compound	space group	system	method	remark	substitution energy [eV]
AlTi3B4	No. 47	In-for-Al substitution, 1 in 4	optB88-vdW	doubtful: it includes the strain energy of another functional's geometry	1.19